Compound  Space group  System  Method  Remark  Classical thermal barrier for hole capture from the 1D configuration-coordinate model, starting charge state -3 [eV]
monoclinic HfO2  P21/c  Ba on Hf's site next to interstitial H, net spin 1 μB at charge -2 and 0 μB at charge -3  DD-r2SCAN  one charge is never the lowest (negative U); the host also self-traps holes; from an extrapolated curve; such barriers missed their lab check, and real ones can be far lower  0.77